According to vdW-DF-C09, the (100) surface plane of SrPd₂InSn [P4/nmm] (9.3 Å film) (remark: doubtful: it includes the strain energy of another functional's geometry) has a γ_surf of 1.07 J/m2.
At the evGW0@r²SCAN level, the (0001) surface plane of Li₃As [P6₃/mmc] (7.8 Å film) shows a calculated Eg^dir of 2.674 eV.
According to rev-vdW-DF2, Vac_Sb⁰ (site 1 of 3) in Sr₂MgIr₃Sb₄ [P4̄m2] (30-atom cell) has a density of states N(E) averaged over approximately EF ± 0.4 eV of 0.558 states/eV per atom.
At the r²SCAN level, Ag₆Al [R3̄] shows an average volume per atom of 16.9 Å^3/atom.
At the SG4 level, ordered Ta₁.₇₅Nb₀.₂₅C [P3m1] shows an E_f of -0.66 eV/atom.
At the GGA-PBEsol level, the (100) surface plane of Mn₂Fe₅Al [I4/mmm] (9.7 Å film) shows a γ_surf of 2.93 J/m2.
At the HSEsol+SOC level, Zr₂Pt₃Se₁₀ [C2/m] shows a calculated Eg^dir of 0.955 eV.
At the r²SCAN level, a slab cut parallel to the (0001) plane of EuHg₃ (about 8 Å thick, with La for the outermost Eu) shows a net spin moment of 0.62 μ_B/atom.